Al on Hf's site next to S on O's site in monoclinic HfO2 (P21/c) was studied in HSE06 (remark: Al_Hf–S_O(+7) has rearranged away from the named sites; the host may rearrange around Al_Hf–S_O(+7); Al_Hf–S_O(+7) may not be converged; the host may rearrange around Al_Hf(+1); S_O(+8) may not be converged; a level of Al_Hf–S_O may be missing), where its E_b (Fermi level at the host's own trapped hole's level, > 0 is attractive) equals 3.03 eV.
N on O's site next to interstitial Na in alpha-quartz SiO2 (P3221) was studied in HSE06 (remark: the host may rearrange around N_O–Na_i(-2); some electrons of N_O–Na_i(-2) may be the host's own; the host may rearrange around Na_i(-1)), where its E_b (N_O^- + Na_i^- → (N_O–Na_i)^2-, > 0 is attractive) equals -0.09 eV.